Crystal  Symmetry  Functional  Cell volume per atom [A^3/atom]
Ba2TiSnO6  P4/mmm, no. 123  PBEsol  13.3
Ta2NbN3  P-62c  PET-OMat-S (machine-learned potential)  11.6
ordered CdTe0.75Se0.25  P63mc, no. 186  PET-MAD-S 1.6+D3(BJ) (machine-learned potential)  33.0
ordered K1.5Na0.5TeO4  P-3m1, no. 164  r2SCAN+rVV10  16.8